DFT results

Ce2Pt4Sn3Zn [P-4m2], biaxial ε∥ = -2.25%, (110) plane by DFT-PBEsol => relative change in the (110) interplanar spacing 4.700 %